With HSE06 hybrid DFT, we obtain for cesium hexafluoroscandate (space group P4/mnc) a calculated lowest direct bandgap of 8.67 eV. With r2SCAN meta-GGA, we obtain for RbAlP (space group P-3m1) a volume per atom of 31.3 Å3/atom. With r2SCAN+U, we obtain for NaCuMg3V3O12 (space group C2/c) a bulk modulus B0 of 107 GPa. Calculations on Ti2V2C3 (space group R-3m) with r2SCAN meta-GGA yield a crystallographic density Dx of 5.29 g/cm^3, an E_hull (compound itself excluded from the hull) of 16 meV atom⁻¹, a cohesive energy Ec of 6.74 eV/atom and a DOS at EF of 0.27 per eV per atom.